First-principles data

Ga_Si near the SiO2/Al0.25Ga0.75N heterointerface on the polar faces, 2.3 Å into the amorphous SiO2 from interface 1, the metal face, (0001), of Al0.25Ga0.75N against SiO2, at a site bonded to 4 O by HISS (remark: one site in one model; shallow levels aren't counted) → stable charge with the Fermi level at the VBM of Al0.25Ga0.75N 1 e, stable charge with the Fermi level at the CBM of Al0.25Ga0.75N -1 e